Simulation summary

compound, space group, system, method, remark, result
sphalerite-type cadmium telluride, -, "sodium atom occupying a cadmium lattice site complexed with a vacancy on the tellurium sublattice (Na_Cd–V_Te), charge -1, atom: Te with 3 Cd at 2.80 Å and 1 Na at 3.04 Å, 3.0 Å from the defect", r2SCAN ΔSCF, "such values missed their lab check, which had only other elements", "Te 3d core-level shift (CLS) referenced to the ideal bulk crystal -0.64 eV; Te 3d BE shift due to initial-state effects, relative to the perfect lattice -0.71 eV; ΔEB(Te 3d) due to final-state effects (vs. the pristine host) 0.07 eV"
diamond cubic silicon, "Fd-3m, cubic", "substitutional tellurium dopant complexed with a substitutional zinc dopant (Te_Si–Zn_Si), charge 0, atom: Te with 3 Si at 2.59 Å and 1 Zn at 2.67 Å, part of the defect", HSE06 ΔSCF on r2SCAN geometries, "such values missed their lab check, which had only other elements; one k-point can split like atoms by about 0.3 eV", Te 3d core-level shift with respect to Te_Si in the +2 charge state -1.02 eV